Formula & Space group & Case & Theory & Remark & Result \\
\hline
TaI2Cl3 & P-1 & - & r2SCAN+rVV10 & - & formation energy relative to the convex hull 15 meV per atom; cohesive energy 3.72 eV per atom; D_calc 4.64 g/cc; ΔH_f (incl. SOC) -1.184 eV per atom \\
Bi10Mo3O24 & C2 & interstitial oxygen (O(i)) & hybrid DFT (HSE06) & further charges may be stable & (0/2-) CTL above the VBM 1.17 eV; (0/2-) CTL below the CBM 2.65 eV \\